Relaxed structures from a DFT study of interstitial N near the interface of SiO2 on Si3N4

They can include metastable forms and reference structures, such as a clean host or a free molecule. Learned potentials proposed many of the starting structures, and made any amorphous part.

A periodic cell (H22N163O150Si194, charge -1), relaxed in HSE06:
529
Lattice="11.3 11.3 0 -11.3 11.3 0 0.0291 0.0511 25.4063" pbc="T T T"
O -4.993 10.144 0.141
O 6.305 10.131 0.148
Si -4.416 8.627 0.229
N 1.783 6.443 0.346
Si 6.86 8.607 0.253
Si -8.082 9.727 0.309
Si 3.22 9.707 0.307
O -0.787 10.584 0.322
O -2.304 5.902 0.369
N -0.582 7.865 0.437
O 10.486 10.574 0.351
O -2.273 17.17 0.383
N 1.8 17.77 0.356
N -0.577 19.16 0.453
Si -1.659 2.243 0.716
Si -1.667 13.545 0.691
O 4.997 5.906 0.813
N 4.194 8.348 0.825
N -7.098 8.368 0.804
O 5.005 17.227 0.79
N 1.683 9.247 0.882
O -0.219 14.242 0.941
N 1.681 20.564 0.886
O -0.208 2.935 0.969
Si 1.159 2.008 1.101
N -7.518 11.139 1.098
N 3.779 11.129 1.088
Si 1.156 13.325 1.052
Si -5.167 16.089 1.096
Si 6.127 16.097 1.087
N -2.994 3.089 1.305
Si -5.787 10.904 1.288
Si 5.51 10.9 1.288
N -2.996 14.388 1.302
Si 3.482 15.132 1.329
Si 3.486 3.821 1.353
Si -1.291 6.615 1.409
Si -1.284 17.907 1.423
N -5.026 12.328 1.635
N 6.269 12.33 1.626
O -8.741 13.836 1.722
O 2.554 13.847 1.678
N -6.204 14.805 1.75
N 5.09 14.812 1.728
N -4.661 7.964 1.817
N 6.625 7.953 1.842
N -2.031 12.163 1.823
Si -0.67 11.124 1.877
Si 10.617 11.12 1.907
N 9.265 12.167 1.856
N -0.102 5.506 2.012
Si 1.522 6.124 1.971
N -0.085 16.806 2.018
Si 1.532 17.433 1.976
Si -3.517 12.888 2.084
Si 7.775 12.893 2.087
N 0.674 0.871 2.25
N 0.685 12.182 2.208
N 2.713 4.959 2.35
N 2.724 16.264 2.343
N -4.19 5.28 2.434
Si -6.258 8.411 2.363
Si 5.031 8.407 2.382
N -4.183 16.575 2.442
Si 1.307 9.185 2.572
Si 1.309 20.492 2.582
Si -5.772 13.446 2.739
Si 5.517 13.452 2.723
Si -3.267 3.891 2.808
N -6.09 10.046 2.803
N 5.204 10.049 2.805
Si -3.258 15.186 2.81
Si -3.902 6.923 2.948
N -2.149 7.108 2.898
H -1.026 9.053 2.933
N -0.313 9.77 2.852
Si -7.537 11.012 2.893
Si 3.755 11.012 2.881
N -2.148 18.404 2.906
H -1.019 20.337 2.945
N -0.314 21.062 2.872
Si -3.904 18.216 2.962
N 1.474 7.536 3.08
N 1.48 18.843 3.082
N -4.212 13.836 3.422
N 7.071 13.845 3.417
Si -0.325 4.618 3.465
H 3.619 6.884 3.48
N -8.913 10.181 3.522
N 2.383 10.178 3.51
Si -0.315 15.918 3.469
H 3.631 18.177 3.454
N -6.984 12.554 3.648
N 4.305 12.562 3.629
N -1.814 3.848 3.745
N -6.89 7.477 3.674
N 4.399 7.483 3.698
N 0.878 14.722 3.744
N -1.806 15.15 3.748
Si 0.702 1.693 3.85
N 0.868 3.423 3.756
Si 0.712 12.989 3.819
Si 2.382 15.536 3.849
Si 2.374 4.233 3.857
H -1.576 1.883 4.118
H -1.562 13.191 4.097
N -0.835 12.579 4.432
N -0.842 1.288 4.466
Si -1.647 6.719 4.532
Si -1.646 18.018 4.541
N -0.142 5.997 4.648
N -4.477 7.381 4.572
N 6.822 7.378 4.584
N 2.41 5.66 4.738
Si 1.343 6.915 4.725
N 2.412 16.963 4.73
N -0.139 17.299 4.652
Si 1.345 18.217 4.725
N -9.34 12.44 4.912
N 1.961 12.437 4.895
N 3.429 3.52 4.998
N 3.43 14.821 4.995
N -2.865 5.558 5.113
Si -6.059 7.202 5.149
Si -9.41 10.716 5.105
Si 1.892 10.713 5.093
Si -7.775 13.157 5.111
Si 3.523 13.157 5.1
N -2.866 16.859 5.116
Si 5.24 7.203 5.164
H -3.878 13.761 5.197
H 7.414 13.763 5.201
Si -2.275 4.024 5.46
Si -2.273 15.326 5.462
N 0.322 10.412 5.662
N 0.322 21.715 5.68
N -2.04 7.783 5.838
Si -1.021 11.608 5.764
Si 10.277 11.608 5.791
Si -3.518 6.854 5.915
Si -3.518 18.151 5.925
N -2.039 19.08 5.851
Si 3.308 4.984 5.963
N 4.866 5.662 6.022
N -3.24 14.016 5.96
N 8.06 14.012 5.959
Si 3.308 16.288 5.958
N 4.868 16.962 6.011
N 1.859 7.694 6.21
N -8.234 10.143 6.245
N 3.069 10.139 6.235
N 1.857 18.998 6.209
N -2.386 10.685 6.26
N 8.915 10.681 6.279
H -0.459 5.006 6.366
H -5.756 10.664 6.436
H 5.551 10.665 6.419
H -0.461 16.316 6.369
N -6.241 8.271 6.542
N 5.062 8.272 6.555
N -1.129 4.303 6.653
N -7.125 12.832 6.689
N 4.179 12.83 6.675
N -1.133 15.616 6.658
Si -7.947 8.522 6.792
Si 3.353 8.521 6.797
Si -2.01 9.09 6.882
Si -2.011 20.385 6.898
Si -7.028 11.131 6.979
Si 4.278 11.128 6.964
N -0.575 0.849 7.327
N -0.574 12.156 7.298
N 2.283 5.167 7.372
N -4.301 6.558 7.388
Si 0.35 10.644 7.367
N 2.281 16.476 7.367
Si -5.51 16.573 7.435
Si 5.792 16.573 7.424
N -4.301 17.855 7.399
Si 0.351 21.94 7.386
Si -3.836 13.793 7.548
Si 7.467 13.789 7.549
N 6.063 14.846 7.643
Si 1.833 6.791 7.739
N -3.613 9.165 7.72
N 7.689 9.161 7.739
Si -3.328 10.899 7.733
N -5.24 14.845 7.651
Si 1.83 18.097 7.741
Si -4.977 8.138 7.838
Si 7.974 10.895 7.751
Si 6.322 8.135 7.853
N -0.546 9.289 7.935
N -4.511 12.175 7.91
N 6.792 12.172 7.911
N -0.547 20.585 7.954
N -9.672 11.511 8.143
N 1.63 11.518 8.118
Si -6.626 13.849 8.09
Si 4.676 13.849 8.075
Si -1.047 3.795 8.243
Si -1.048 15.101 8.245
N 0.586 3.158 8.272
N 3.167 7.688 8.324
N 0.586 14.465 8.261
N 3.166 18.996 8.322
Si 0.53 1.496 8.417
Si 0.529 12.801 8.39
N -2.374 2.715 8.502
N -2.374 14.021 8.495
Si 1.957 4.066 8.632
Si 1.956 15.37 8.622
N -7.092 10.849 8.704
N 4.21 10.849 8.69
N 4.906 16.848 8.841
N 4.905 5.544 8.851
N 0.582 6.956 8.927
N -8.036 14.39 8.882
N 3.268 14.398 8.864
N 0.584 18.256 8.939
N -2.426 11.161 9.167
N 8.871 11.165 9.187
Si -5.641 11.676 9.232
Si 5.656 11.675 9.227
Si 0.242 8.613 9.283
Si 0.236 19.908 9.303
Si 4.298 7.017 9.443
N -5.68 8.151 9.45
Si -8.713 10.976 9.436
Si 2.586 10.983 9.416
Si 4.302 18.322 9.432
N 5.615 8.15 9.462
N -1.079 4.864 9.579
Si -1.894 12.757 9.559
Si 9.407 12.76 9.579
N -1.08 16.165 9.589
H -6.027 16.286 9.611
H 5.271 16.286 9.6
N -6.209 13.162 9.709
N 5.091 13.165 9.695
N 1.688 9.562 9.842
N -0.217 12.568 9.941
N 1.686 20.854 9.862
N -0.215 1.268 9.973
H -1.926 4.843 10.126
H -1.92 16.124 10.145
N 1.708 4.842 10.158
Si 0.245 5.75 10.193
N 1.708 16.138 10.153
Si 0.246 17.048 10.201
N -4.831 10.65 10.28
N 6.462 10.656 10.287
Si -7.74 13.603 10.418
Si 3.562 13.609 10.4
N 2.401 12.314 10.639
Si -3.248 11.184 10.659
Si 8.044 11.19 10.676
N -8.898 12.301 10.667
Si -5.424 9.142 10.831
Si 5.861 9.148 10.84
N -0.395 8.698 10.868
N -2.868 12.882 10.948
N -0.397 19.987 10.895
N 3.871 6.493 11.034
H -2.5 7.059 11.002
N 8.439 12.886 10.972
N 3.868 17.8 11.021
H -2.502 18.345 11.043
Si 0.643 12.173 11.345
Si 2.929 16.333 11.334
Si 0.644 0.865 11.377
Si 2.922 5.032 11.351
Si 1.173 9.228 11.446
Si 1.174 20.518 11.462
Si -1.329 7.553 11.739
N -7.64 14.783 11.711
N 3.674 14.792 11.69
N -0.141 6.264 11.819
N -0.13 17.562 11.837
Si -1.331 18.844 11.776
O -4.236 8.752 11.899
O 7.047 8.761 11.914
N -6.816 9.17 11.901
N 4.467 9.181 11.905
N 0.951 10.701 12.242
N -2.588 10.773 12.211
N 8.697 10.772 12.23
Si -7.526 7.639 12.309
Si 3.76 7.645 12.313
N -10.348 10.682 12.272
N 2.033 8.013 12.351
N 2.047 19.325 12.387
Si -2.222 12.488 12.462
Si 9.074 12.485 12.489
N -0.52 12.918 12.549
N -0.516 1.598 12.6
O 2.217 5.426 12.771
O 2.237 16.735 12.758
Si 1.142 6.635 12.918
O 5.618 16.051 12.923
Si 1.16 17.931 12.925
Si -3.843 9.941 12.983
Si 7.42 9.961 12.991
N -5.199 11.062 13.01
N 6.074 11.085 13.013
O -5.714 16.044 12.959
Si 4.521 14.865 13.241
N -1.695 8.192 13.278
Si -6.669 10.239 13.301
Si 4.602 10.259 13.305
Si -6.79 14.837 13.262
N -1.702 19.461 13.329
H -1.1 8.984 13.497
O -8.015 11.122 13.492
O 3.27 11.165 13.481
H -1.124 20.267 13.542
O -3.277 12.963 13.626
O 8.017 12.966 13.649
O -5.911 13.535 13.579
O 5.383 13.565 13.602
N -6.631 7.057 13.743
N 4.642 7.071 13.752
Si -9.574 10.754 13.785
Si 1.708 10.793 13.768
Si -5.27 5.972 13.903
O -3.83 6.768 13.857
Si -4.794 12.45 13.93
Si 6.489 12.465 13.944
Si -5.319 17.275 13.939
O -3.867 18.06 13.918
Si 0.105 1.878 14.149
Si 0.098 13.229 14.09
O 1.129 14.463 14.154
O 1.126 3.114 14.265
O 0.806 6.924 14.479
Si -2.868 7.949 14.495
O 0.856 18.205 14.503
Si -2.919 19.266 14.521
O 3.57 3.725 14.61
N -3.714 9.447 14.629
O 1.529 9.438 14.567
N 7.545 9.466 14.63
O -10.334 11.886 14.607
O 0.936 11.932 14.573
O 3.565 15.12 14.564
O 1.544 20.738 14.668
N -6.432 9.551 14.884
N 4.835 9.562 14.884
O -1.107 13.471 15.112
O -1.086 2.061 15.2
Si -6.76 7.923 15.235
Si 4.481 7.938 15.25
O -5.054 5.181 15.312
O -5.148 16.475 15.349
Si 1.493 8.079 15.429
O -4.895 11.835 15.442
Si 2.202 14.684 15.367
Si 2.231 3.304 15.454
O 6.382 11.848 15.453
Si 1.553 19.337 15.454
Si -4.991 10.197 15.612
Si 6.266 10.21 15.621
O 3.005 7.642 15.783
O 3.071 18.938 15.824
O -2.136 7.756 15.909
O -2.238 19.148 15.977
O 2.415 13.295 16.179
O -5.634 7.409 16.31
O 5.588 7.406 16.34
O -8.871 13.182 16.263
O 1.467 15.746 16.406
O 1.566 4.374 16.515
Si -4.903 5.994 16.702
Si -1.135 13.402 16.72
Si -5.001 17.286 16.739
Si -1.062 1.982 16.807
O 0.761 8.376 16.8
O -0.767 17.265 16.813
O -0.718 5.843 16.884
O 0.839 19.567 16.872
O -2.581 12.867 17.13
Si -1.929 6.847 17.23
O -5.101 9.966 17.221
O 6.162 9.976 17.227
O 1.822 10.723 17.18
O 8.771 12.819 17.223
Si -2.034 18.162 17.235
O 0.106 0.996 17.305
O -3.414 6.147 17.319
Si 1.66 12.303 17.279
O 0.068 12.532 17.276
O -0.935 14.859 17.339
Si 0.143 16.044 17.337
O -3.489 17.433 17.315
Si 0.238 4.674 17.448
Si -9.591 12.208 17.393
O -0.743 3.4 17.452
O -9.334 10.585 17.489
O 5.542 16.452 17.739
O -5.804 16.428 17.806
Si 1.315 9.332 18.051
Si 1.217 20.566 18.102
O -6.589 14.068 18.427
O 4.698 14.129 18.358
Si -3.306 13.084 18.545
O -1.581 7.607 18.616
Si -5.417 10.749 18.611
Si 5.812 10.762 18.61
Si 7.971 13.069 18.592
O -3.998 14.546 18.605
O 7.29 14.538 18.611
O -0.128 9.844 18.714
O 4.388 11.5 18.712
O -4.442 11.998 18.716
O 6.845 11.973 18.735
O 2.276 12.922 18.657
Si 5.827 15.223 18.73
O -1.687 18.843 18.675
O -0.21 20.997 18.746
O 2.768 9.117 18.78
O -6.883 11.419 18.751
O -8.993 12.847 18.753
Si -5.473 15.192 18.779
O 0.527 16.331 18.867
O 0.579 4.965 18.983
Si 3.823 12.967 19.081
N 1.827 7.995 19.224
Si -7.43 12.893 19.157
O 2.099 19.714 19.188
Si -1.199 8.933 19.498
Si -1.337 20.162 19.562
O -2.219 12.788 19.694
O -2.654 9.618 19.76
O 8.553 9.597 19.807
O 9.018 12.8 19.785
O -5.194 9.806 19.913
O 6.013 9.822 19.92
O -5.526 15.838 20.245
O 5.749 15.94 20.169
O 3.835 17.876 20.205
O 3.82 6.39 20.358
Si 0.712 16.257 20.464
Si 2.494 18.768 20.463
Si 0.74 4.815 20.58
Si 2.446 7.271 20.584
O 3.908 13.421 20.633
O -7.345 13.287 20.718
O 1.824 15.114 20.709
O 1.85 3.648 20.778
Si -3.852 9.822 20.833
Si 7.328 9.814 20.861
O 1.294 17.733 20.861
O -0.654 8.775 21.035
O 1.311 6.213 21.15
Si 4.839 16.92 21.07
O -0.704 20.035 21.064
Si 4.852 5.479 21.183
Si -2.29 12.275 21.228
O -0.669 4.38 21.319
Si 8.919 12.246 21.298
O -0.658 15.847 21.282
O -3.585 11.303 21.495
O 7.62 11.279 21.541
Si 3.125 14.545 21.478
O 10.203 11.33 21.641
O -1.006 11.384 21.624
Si -8.148 14.406 21.563
O 2.847 19.74 21.723
O 2.9 8.316 21.786
O 3.983 15.846 21.936
O -5.513 6.538 21.977
O -3.982 8.682 21.987
O 7.219 8.652 21.989
O -2.326 13.696 22.017
O 4.042 4.367 22.055
O 5.823 6.397 22.072
Si -0.408 9.963 22.122
O 8.913 13.626 22.145
Si -0.48 21.235 22.158
O 1.171 10.241 22.372
Si -1.263 14.847 22.448
O 1.096 21.551 22.385
Si -1.279 3.456 22.524
O 2.661 13.771 22.795
Si -4.47 7.392 22.858
Si 6.805 7.359 22.895
O -8.656 13.625 22.86
Si 2.211 9.149 22.957
O -0.014 13.997 22.999
Si 2.172 20.496 22.969
O -0.04 2.594 23.083
O -3.214 6.446 23.275
O -3.179 17.804 23.323
O -1.135 9.47 23.486
O -1.178 20.735 23.523
Si 1.404 2.854 23.716
O -1.973 4.287 23.735
Si 1.412 14.248 23.667
O -1.984 15.614 23.685
O 1.459 4.53 23.783
O 1.262 8.134 23.807
O 1.46 15.925 23.751
O 1.268 19.436 23.806
O 3.672 6.498 24.03
O 3.68 17.847 24.013
O -8.093 9.82 24.064
O 3.233 9.782 24.07
Si -2.97 5.341 24.445
N -5.173 7.785 24.38
N 6.105 7.764 24.409
Si -2.958 16.653 24.45
Si 2.533 5.455 24.592
Si 2.545 16.806 24.586
H -1.767 13.12 24.724
H 9.546 13.092 24.76
O 1.512 13.2 24.901
O 1.511 1.823 24.964
O -4.381 4.748 25.031
O -4.371 16.06 25.037
Si 4.697 7.14 25.146
Si -6.58 7.167 25.127
Si -1.324 9.269 25.068
Si -1.349 20.553 25.111
O 3.363 4.207 25.212
O 3.36 15.541 25.19
O -2.848 8.898 25.331
Si 1.075 7.972 25.387
O 8.437 8.862 25.384
Si 1.075 19.286 25.397
